First-principles data

amorphous In-Zn oxide (In:Zn = 5:1), In atom (bonded to 6 O at 2.07 to 2.29 Å), defect-free, quenched sample 6
functional: DFT-r2SCAN
remark: such values missed their lab check, which had only other elements; a learned potential made the glass; the sign means little, as η is near 1
quadrupole coupling C_Q of ¹¹⁵In: 248 MHz
field-gradient asymmetry η: 0.99

a-In₂O₃, In atom (bonded to 5 O; to 6 O without the defect; 2.68 Å from the defect) at an O vacancy (charge +2; the missing O was bonded to 4 In; nearest metals In at 2.1 Å, In at 2.3 Å, In at 2.6 Å, In at 2.7 Å and In at 3.3 Å)
functional: DFT-r2SCAN
remark: such values missed their lab check, which had only other elements; a learned potential made the glass
quadrupole coupling C_Q of ¹¹⁵In: 213 MHz
field-gradient asymmetry η: 0.35

amorphous oxide of In and Ga in the atomic ratio 2:1, In atom (neighbours O at 2.06, 2.13, 2.14, 2.20 and 2.24 Å; nearest metal Ga at 3.05 Å; 2.21 Å from the defect) at an O vacancy (charge +2; the missing O was bonded to 1 In and 2 Ga; nearest metals Ga at 2.1 Å, In at 2.2 Å, Ga at 2.6 Å, Ga at 2.8 Å and In at 3.6 Å)
functional: DFT-r2SCAN
remark: such values missed their lab check, which had only other elements; a learned potential made the glass; includes a lasting rearrangement of the glass; the sign means little, as η is near 1
quadrupole coupling C_Q of ¹¹⁵In: -294 MHz
field-gradient asymmetry η: 0.92

amorphous 4:1:1 indium-gallium-zinc oxide, In atom (bonded to 6 O; 3.28 Å from the defect) at interstitial H (charge -1; as a hydroxyl; nearest metals In at 2.6 Å, In at 2.7 Å, In at 2.8 Å, Zn at 3.2 Å and In at 3.2 Å)
functional: HSE06 on r2SCAN geometries
remark: such values missed their lab check, which had only other elements; a learned potential made the glass; it may ionize in a larger cell; metals trap two of the electrons, and in HSE06 such forms are almost never as stable as charge +1
quadrupole coupling C_Q of ¹¹⁵In: 144 MHz

amorphous In-Ga-Zn oxide (In:Ga:Zn = 10:1:1), In atom (bonded to 5 O; 3.38 Å from the defect) at interstitial H (charge +1; as a hydroxyl; nearest metals In at 2.6 Å, Ga at 2.7 Å, In at 2.7 Å, In at 3.3 Å and In at 3.4 Å)
functional: DFT-r2SCAN
remark: such values missed their lab check, which had only other elements; a learned potential made the glass; includes a lasting rearrangement of the glass
quadrupole coupling C_Q of ¹¹⁵In: 192 MHz
field-gradient asymmetry η: 0.21

amorphous oxide of In and Zn in the atomic ratio 2:1, In atom (bonded to 6 O; 3.19 Å from the defect) at interstitial H (charge -1; as H on metal; nearest metals Zn at 1.7 Å, In at 1.9 Å, In at 2.7 Å, In at 3.1 Å and In at 3.2 Å)
functional: LAK on r2SCAN geometries
remark: such values missed their lab check, which had only other elements; a learned potential made the glass; usually not the lowest form at this charge
quadrupole coupling C_Q of ¹¹⁵In: 188 MHz

amorphous In-Ga-Zn oxide (In:Ga:Zn = 3:2:1), In atom (bonded to 5 O; 3.48 Å from the defect) at an O vacancy holding one H (charge -1; as H on metal; the missing O was bonded to 2 In, 1 Ga and 1 Zn; nearest metals Ga at 2.1 Å, In at 2.1 Å, Zn at 2.5 Å, In at 2.5 Å and In at 3.6 Å)
functional: DFT-r2SCAN
remark: such values missed their lab check, which had only other elements; a learned potential made the glass; metals trap two of the electrons, and in HSE06 such forms are almost never as stable as charge +1; includes a lasting rearrangement of the glass
quadrupole coupling C_Q of ¹¹⁵In: -184 MHz
field-gradient asymmetry η: 0.79

amorphous 2:1:2 indium-gallium-zinc oxide, In atom (bonded to 4 O; to 6 O without the defect; 2.84 Å from the defect) at an O vacancy holding one H (charge -1; as H on metal; the missing O was bonded to 2 In and 1 Ga; nearest metals Ga at 1.6 Å, In at 1.6 Å, In at 2.8 Å, Ga at 3.2 Å and Zn at 3.5 Å)
functional: DFT-r2SCAN
remark: such values missed their lab check, which had only other elements; a learned potential made the glass; it may ionize in a larger cell; metals trap two of the electrons, and in HSE06 such forms are almost never as stable as charge +1
quadrupole coupling C_Q of ¹¹⁵In: 310 MHz
field-gradient asymmetry η: 0.45

amorphous In-Ga-Zn oxide (In:Ga:Zn = 5:1:6), In atom (bonded to 5 O; 3.48 Å from the defect) at interstitial H (charge -1; as a hydroxyl; nearest metals Zn at 2.3 Å, Zn at 2.6 Å, In at 2.7 Å, In at 2.9 Å and In at 2.9 Å)
functional: LAK on r2SCAN geometries
remark: such values missed their lab check, which had only other elements; a learned potential made the glass; it may ionize in a larger cell; metals trap two of the electrons, and in HSE06 such forms are almost never as stable as charge +1; includes a lasting rearrangement of the glass
quadrupole coupling C_Q of ¹¹⁵In: 194 MHz

amorphous oxide of In and Zn in the atomic ratio 1:2, In atom (bonded to 5 O and 1 H; to 5 O without the defect; 1.82 Å from the defect) at interstitial H (charge -1; as H on metal; nearest metals Zn at 1.6 Å, In at 1.8 Å, Zn at 2.4 Å, Zn at 2.9 Å and Zn at 3.1 Å)
functional: LAK on r2SCAN geometries
remark: such values missed their lab check, which had only other elements; a learned potential made the glass; usually not the lowest form at this charge
quadrupole coupling C_Q of ¹¹⁵In: -280 MHz

amorphous oxide of In and Ga in the atomic ratio 3:1, In atom (bonded to 5 O; to 6 O without the defect; 2.82 Å from the defect) at an O vacancy (charge +2; the missing O was bonded to 3 In and 1 Ga; nearest metals Ga at 2.0 Å, In at 2.3 Å, In at 2.7 Å, In at 2.8 Å and In at 3.1 Å)
functional: HSE06 on r2SCAN geometries
remark: such values missed their lab check, which had only other elements; a learned potential made the glass
quadrupole coupling C_Q of ¹¹⁵In: -352 MHz

amorphous oxide of In and Ga in the atomic ratio 1:2, In atom (with a share of the trapped electrons; neighbours O at 2.12, 2.21, 2.23, 2.34 and 2.41 Å; nearest metal In at 2.78 Å; 2.61 Å from the defect) at interstitial H (charge -1; as a hydroxyl; nearest metals Ga at 2.4 Å, Ga at 2.6 Å, In at 2.6 Å, Ga at 2.7 Å and In at 3.0 Å)
functional: HSE06 on r2SCAN geometries
remark: such values missed their lab check, which had only other elements; a learned potential made the glass; metals trap two of the electrons, and in HSE06 such forms are almost never as stable as charge +1
quadrupole coupling C_Q of ¹¹⁵In: 297 MHz
field-gradient asymmetry η: 0.78

amorphous In-Ga-Zn oxide (In:Ga:Zn = 3:1:2), In atom (bonded to 6 O; 3.58 Å from the defect) at interstitial H (charge +1; as a hydroxyl; nearest metals Ga at 2.3 Å, In at 2.7 Å, In at 2.7 Å, In at 2.9 Å and In at 2.9 Å)
functional: DFT-r2SCAN
remark: such values missed their lab check, which had only other elements; a learned potential made the glass; includes a lasting rearrangement of the glass
quadrupole coupling C_Q of ¹¹⁵In: -115 MHz
field-gradient asymmetry η: 0.87

amorphous 2:3:1 indium-gallium-zinc oxide, In atom (with a share of the trapped electrons; neighbours O at 2.17, 2.20 and 2.29 Å; nearest metal In at 2.92 Å; 4.08 Å from the defect) at an O vacancy holding one H (charge -1; as H on metal; the missing O was bonded to 2 In and 2 Ga; nearest metals Ga at 1.8 Å, In at 2.4 Å, Ga at 2.5 Å, In at 3.1 Å and In at 3.3 Å)
functional: LAK on r2SCAN geometries
remark: such values missed their lab check, which had only other elements; a learned potential made the glass; it may ionize in a larger cell; metals trap two of the electrons, and in HSE06 such forms are almost never as stable as charge +1
quadrupole coupling C_Q of ¹¹⁵In: -334 MHz
field-gradient asymmetry η: 0.52

amorphous 5:1:3 indium-gallium-zinc oxide, In atom (bonded to 6 O; to 7 O without the defect; 2.59 Å from the defect) at interstitial H (charge -1; as a hydroxyl; nearest metals In at 2.5 Å, In at 2.6 Å, In at 2.6 Å, Ga at 2.7 Å and Zn at 3.0 Å)
functional: HSE06 on r2SCAN geometries
remark: such values missed their lab check, which had only other elements; a learned potential made the glass; it may ionize in a larger cell; metals trap two of the electrons, and in HSE06 such forms are almost never as stable as charge +1
quadrupole coupling C_Q of ¹¹⁵In: 174 MHz

amorphous oxide of In and Zn in the atomic ratio 1:1, In atom (bonded to 6 O; 2.59 Å from the defect) at an O vacancy holding two H (charge +2; as one H on metal and a hydroxyl; the missing O was bonded to 2 In and 2 Zn; nearest metals Zn at 1.9 Å, In at 2.1 Å, Zn at 2.6 Å, In at 3.0 Å and In at 3.6 Å)
functional: DFT-r2SCAN
remark: such values missed their lab check, which had only other elements; a learned potential made the glass
quadrupole coupling C_Q of ¹¹⁵In: -218 MHz
field-gradient asymmetry η: 0.12